First-principles data

When a vacuum-separated ZrO2 (001) slab containing 6 cation planes and constructed from the non-centrosymmetric orthorhombic structure (space group Pca2_1) (c as the polar axis, 1×2 supercell of area 53 Å², positive and negative faces capped with 2 OH⁻ and 2 H⁺ respectively, 1 Zr replaced by Ce in the cation layer nearest the negative face) is calculated with r²SCAN+rVV10 (remark: not checked against measurements; sensitive to the arrangement of H), the dopant-induced shift in the vacuum-level step ΔE_vac (P+ surface minus P− surface) is -0.57 eV.
We ran LDA on r²SCAN+rVV10 geometries on an unsupported 6-cation-layer Hf0.5Zr0.5O2 (101) slab cleaved from the tetragonal P42/nmc phase (indexed on a 3.6 × 3.6 × 5.2 Å cell, Hf and Zr in alternate planes, with 2 H2O taken up on each face, doped with 1 Ge for Hf per 45 Å² cell, dopants in the middle layers) (remark: not checked against measurements; sensitive to the arrangement of H; its sign can depend on which middle layer the dopants took) and found that its vacuum-level shift on doping at the face where the level was initially higher minus that at the face where it was initially lower is -0.08 eV.